Simulation summary

formula	symmetry	system	theory	remark	result
Mn3Co5Ni2	P4/mmm	-	PBEsol	not the ground state	mean atomic volume 10 Å³/atom
ZnCdSe2	Pmn21, no. 31	(100) surface, 6.2 Å thick layer	HSE06	-	surface energy σ 0.3 J/m^2